DFT results

With DFT (r2SCAN), we obtain for V_O with added H near the a-Al<sub>2</sub>O<sub>3</sub>/a-SiO<sub>2</sub> interface (distance from interface 1 into the amorphous SiO<sub>2</sub>: 0.5 Å) (remark: one site in one model; includes a wider rearrangement of the stack; an unsure charge correction; the same calculation in HSE06 missed its lab check) a thermodynamic transition level ε(+1/-1) relative to the valence band maximum of amorphous Al<sub>2</sub>O<sub>3</sub> of 3.36 eV.

With hybrid DFT (HSE06), we obtain for interstitial In near the interface of amorphous Al2O3 on amorphous InGa3Zn2O8 (4.9 Å into the amorphous Al2O3 from interface 2, bonded to 5 O at charge +3, bonded to 2 O at charge +1) (remark: one site in one model; one charge is only metastable; includes a wider rearrangement of the stack; the defect moves or rebonds away from this site; this method missed its lab check) a thermodynamic transition level ε(+3/+1) relative to the valence band maximum of amorphous Al<sub>2</sub>O<sub>3</sub> of 2.77 eV, a separation between the amorphous Al<sub>2</sub>O<sub>3</sub> conduction-band edge and the +3/+1 trap level, E<sub>C</sub> − E<sub>t</sub> of 2.67 eV, a thermodynamic transition level ε(+2/+1) relative to the valence band maximum of amorphous InGa<sub>3</sub>Zn<sub>2</sub>O<sub>8</sub> of 2.93 eV, a separation between the amorphous InGa<sub>3</sub>Zn<sub>2</sub>O<sub>8</sub> conduction-band edge and the +2/+1 trap level, E<sub>C</sub> − E<sub>t</sub> of -0.07 eV, a thermodynamic transition level ε(+2/+1) relative to the valence band maximum of amorphous Al<sub>2</sub>O<sub>3</sub> of 2.64 eV and a separation between the amorphous Al<sub>2</sub>O<sub>3</sub> conduction-band edge and the +2/+1 trap level, E<sub>C</sub> − E<sub>t</sub> of 2.79 eV.